Q: What does DD-PBE0 on HSE06 geometries give for Al-site Li in AlN (charge -1, spin 1/2, about C3v symmetry, nucleus: N with 3 Al at 1.82 to 1.85 Å and 1 Li at 1.95 Å, 3.34 Å from the atom with the most spin, mean of 3 alike)?
A: The isotropic hyperfine parameter A_iso of ¹⁴N is 2.67 MHz, the ¹⁴N dipolar HFCC A_dip (A∥ = A_iso + 2A_dip) is 1.85 MHz and the net unpaired spin inside the atomic Voronoi polyhedron is 0.034 electrons.

Task: estimate the r2SCAN+rVV10 on r2SCAN geometries result for an excess K atom in non-crystalline Sc₂O₃ (total charge +1, sample mean over the set of cells) (remark: not checked against measurements; a learned potential made the glass; a lower path may be missing).
Answer: E_m (10 Å, from lowest-energy site) 3.44 eV

Task: estimate the rev-vdW-DF2//r2SCAN+rVV10 result for the reaction 1/2 O2(g) → O(surface) on initially bare ZrN(100), after adsorbing 9.5 O per nm² (0.84 nm² cell) (remark: not checked against measurements; a rebuilt layer, which a real surface needn't reach; the slab may be too thin).
Answer: mean reaction energy between zero coverage and this coverage -3.85 eV and mean ΔE_rxn from 7.2 nm⁻² up to this coverage -3.45 eV

Q: What does harmonic transition-state theory on r2SCAN+rVV10//rev-vdW-DF2 give for the elementary step Ru(CO)₅* → Ru(CO)₄* + CO* on Ru(0001) at an H precoverage of 7.5 nm⁻² (surface cell area 1.59 nm²) (remark: the same calculation in rev-vdW-DF2 missed its lab check on clean surfaces' barriers; may be too fast, as any rise to the separated fragments isn't counted)?
A: The log10 of the reactive sticking probability at 300 °C, assuming no blocking by the layer is 0.0.

Task: estimate the RPBE//r2SCAN+rVV10 result for the reaction Al* + 3 F* + 2 CH3COOH(g) → Al vacancy + AlF(CH3COO)2(g) + 2 HF(g) at a top Al atom (originally bonded to 5 F) on five-coordinate site of α-AlF₃(011̄2) (1.92 nm² surface cell) (remark: r2SCAN+rVV10 missed its lab check on which materials etch).
Answer: ΔE_rxn per atom removed (overall reaction) 3.15 eV

Q: What does r²SCAN give for La,Ta co-doped antipolar orthorhombic Pbca ZrO₂ with 6.25% La and 6.25% Ta on the cation sites (0% biaxial strain relative to the polar phase's (001) plane, lowest-energy orientation for this phase, one Zr₂₈La₂Ta₂O₆₄ SQS cell) (remark: not checked against measurements)?
A: The min(a_pc, b_pc, c_pc) is 5.079 Å, the length of the middle pseudocubic axis is 5.108 Å and the longest cell edge in the pseudocubic setting is 5.309 Å.

Task: estimate the HSE06-D3(BJ)//r2SCAN+rVV10 result for the reaction Al* + 3 HCl(g) + 2 PEt3(g) → Al vacancy holding 3 H + AlCl3(PEt3)2(g) at a top Al atom (originally bonded to 3 O) on adsorbate-free α-Al₂O₃(0001) (1.37 nm² surface cell) (remark: not checked against measurements).
Answer: ΔE_rxn per atom removed (overall reaction) -3.84 eV

Task: estimate the GGA-PBEsol result for a SnS-type single-layer PbGeSSe (top sublayer Ge + Se, bottom sublayer Pb + S) (off-centring reoriented along the zigzag axis, fixed polar-form cell) (remark: not checked against measurements).
Answer: total-energy difference E − E(polar) 17.19 meV per 4-atom cell

Q: What does r²SCAN give for an O atom (bonded to 3 Ga; 3.10 Å from the defect) at an O vacancy (charge +2; the missing O was bonded to 3 Ga; nearest metals Ga at 1.9 Å, Ga at 1.9 Å, Ga at 2.0 Å, Ga at 3.1 Å and Ga at 3.2 Å) in amorphous Ga2O3 (remark: such values missed their lab check; a learned potential made the glass)?
A: The ¹⁷O quadrupolar coupling constant C_Q is 6.52 MHz and the EFG asymmetry parameter η is 0.28.

Task: estimate the PBEsol on r2SCAN geometries result for Si-site La in cubic Ni₃Si in Pm3̄m (remark: not checked against measurements).
Answer: La impurity formation energy, referenced to bulk La and bulk Si 3.41 eV

Task: estimate the optB86b-vdW result for the SnSSe-on-ZrSe₂ bilayer, with the SnSSe layer ordered S-Sn-Se upward, going from AbC AcB to AbC BaC stacking by sliding (registry given bottom first, anions in caps, strained to a shared lattice constant a) (remark: not checked against measurements).
Answer: cell parameter a 3.757 Å

Q: What does r2SCAN+rVV10 give for Cu on 1L 1T-HfSe₂ (one adsorbed atom) (remark: may depend on the cell and k-mesh)?
A: The shortest distance to an Se atom at the most stable adsorption site is 2.30 Å, the h_ad at the global-minimum site (zero at the clean surface's outermost atom) is 0.31 Å, the Bader partial charge at the energetically preferred site is 0.28 e and the Hirshfeld spin moment (absolute value) of the adsorbed atom at its global-minimum adsorption site is 0.00 Bohr magnetons.

Q: What does r2SCAN+rVV10 + spin-orbit coupling give for Hf on B's site in free-standing monolayer h-BN (remark: depends on the cell's size; the electrons may not be bound; the conduction band edge is a weakly bound state; such values missed their lab check)?
A: The acceptor level (-1/0) below E_c is -0.08 eV.

Task: estimate the r2SCAN+rVV10 result for a wurtzite-phase Al₀.₆₇Sc₀.₃₃N(0001) layer between two molybdenum (110) contacts held at the same potential (8 cation planes thick, ordered alloy with zigzag chains of the rarer cation, at -1% biaxial strain, bcc Mo strained to fit the film, abrupt single-domain model) (remark: not checked against measurements; the electrode is strained by up to 5.3%).
Answer: out-of-plane polarization at the film center normalized to the bulk value 99 %

Task: estimate the RPBE//rev-vdW-DF2 result for SiF3CH3 adsorbed on Si-terminated HfSi(210) (axes b < c < a) (remark: the same calculation in rev-vdW-DF2 missed its lab check).
Answer: E_ad (negative = bound) 0.00 eV and ΔE_form (ref. CH₄(g), SiH₄(g), HF(g), H₂(g)) -3.37 eV

Task: estimate the r2SCAN on r2SCAN+rVV10 geometries result for reacted TiBr4 (split into Br3Ti (on Co and Si) and Br (on Co and Si)) on pristine CoSi₂(111) terminated by a complete Si–Co–Si triple layer (coverage 0.91 × 10¹⁴ cm⁻²) (remark: other products may be lower).
Answer: Φ_(surface+adsorbate) 5.22 eV

Q: What does HSE06 on r2SCAN geometries give for an O atom (bonded to 1 In and 2 Zn; 2.76 Å from the defect) at interstitial H (charge +1; as a hydroxyl; nearest metals Zn at 2.4 Å, Zn at 2.4 Å, Zn at 2.6 Å, Zn at 2.6 Å and In at 2.7 Å) in amorphous InZnO_x (In/Zn = 1/5) (remark: such values missed their lab check; a learned potential made the glass)?
A: The ¹⁷O quadrupolar coupling constant C_Q is 3.14 MHz.

Q: What does r2SCAN ΔSCF on r2SCAN+rVV10 geometries give for a surface W atom (bonded to H and 10 W, and to C of the adsorbate; level with the adsorbate-free surface's top heavy atom; one of 2 alike) beside the adsorbed product of the step NMe2* → NMe* + CH3* (earlier: NMe2 is adsorbed alone) on bare W(110) slab (coverage 0.88 × 10¹⁴ cm⁻²) (remark: its lab check passed, but had no case like this; the product may have lower forms)?
A: The binding energy of the W 4f7/2 photoemission line (zero at the Fermi level, calibrated using one measured line) is 31.24 eV, the W 4f7/2 relative binding energy (substrate line set to zero) is -0.15 eV, the initial-state contribution to the substrate-referenced tungsten 4f7/2 binding-energy shift is 0.03 eV and the final-state contribution to the W 4f7/2 core-level shift relative to the substrate peak is -0.18 eV.

Task: estimate the DD-PBE0 on HSE06 geometries result for Zr-site Ir in monoclinic ZrO₂ (charge 0, spin 1/2, about C1 symmetry, nucleus: Ir with 6 O at 1.94 to 2.12 Å, part of the defect and with the most spin) (remark: transition-metal guests' couplings missed their lab check; the orbital term is left out, and may be large; the isotropic part lacks core polarization).
Answer: anisotropic ¹⁹³Ir hyperfine constant b (A∥ = a + 2b) -21.9 MHz

Q: What does r2SCAN+rVV10 give for a 6-atom iron cluster supported on β-Si₃N₄(101̄0) bearing 4.5 NH₂ and 4.5 NH per square nanometre (minimum-energy configuration found, non-reacted with the surface) (remark: this method missed its lab check; rests on an intact structure that is metastable against reacting with the surface)?
A: The dissociation energy into adsorbed 4-atom and 2-atom clusters is 3.83 eV and the dissociation energy into adsorbed 3-atom and 3-atom clusters is 4.02 eV.

Q: What does r2SCAN + one-dimensional multiphonon theory with HSE06 coupling give for Ti on Hf's site next to interstitial H in monoclinic HfO2 in P21/c (net spin 0 μB at charge +1 and 1 μB at charge 0, in a metastable form at charge +1) (remark: other routes probably dominate; such values missed their lab check badly, and real capture can be far faster)?
A: The electron capture cross-section σ_n at 300 K via direct multiphonon emission, defect charge q = +1 before capture is 4.2e-15 cm².

Task: estimate the r2SCAN on HSE06 geometries result for a B–Ga defect pair (B_C–Ga_Si) in 4H-SiC (4H polytype, charge -1, spin 1/2, on the hexagonal site of Si and the quasi-cubic site of C, about Cs symmetry, nucleus: Si with 3 C at 1.89 to 1.90 Å and 1 B at 1.91 Å, 1.91 Å from the atom with the most spin, mean of 2 alike) (remark: the isotropic part lacks core polarization).
Answer: Fermi-contact hyperfine coupling a for silicon-29 16.1 MHz and silicon-29 dipolar hyperfine coupling constant (A∥ − A_iso)/2 -2.11 MHz

Q: What does optB88-vdW//rev-vdW-DF2 give for the surface reaction Ir(CH₂CHCH₂)(ads) + O(ads) → Ir(CH₂CHCH)(ads) + OH(ads) on Ir(100) (remark: the same calculation in rev-vdW-DF2 missed its lab check)?
A: The activation barrier with respect to the separately adsorbed reactants is 0.90 eV.

Task: estimate the r²SCAN result for Ta migration by the vacancy mechanism in Mo3Al in Pm-3n (on Mo's site, paired with a vacancy of Mo) (remark: this method missed its lab check; an upper bound).
Answer: activation energy for diffusion with a frozen-in vacancy concentration 3.55 eV